Calculated properties

* MgHfRhIn (P4mm): r2SCAN B0 87 GPa
* Ge₆Nb₂V (C222): r2SCAN B0 144 GPa
* TiCrGeC (P-3m1): r2SCAN B0 159 GPa
* LaNiSi₂ (R3̄m): r2SCAN B0 116 GPa